First-principles data

bixbyite In2O3, fluorine-germanium pair (F_i–Ge_In), charge +1, spin 1/2, on the In site with 6 O at a mean 2.18 Å, about C1 symmetry, nucleus: In with 6 O at 2.12 to 2.31 Å, 4.45 Å from the atom with the most spin; hybrid DFT (HSE06) (remark: a lower, rearranged state exists; the isotropic part lacks core polarization); principal ¹¹⁵In hyperfine value (smallest in size): -30.8 MHz; principal ¹¹⁵In hyperfine value (middle in size): -40.3 MHz; principal ¹¹⁵In hyperfine value (largest in size): -40.8 MHz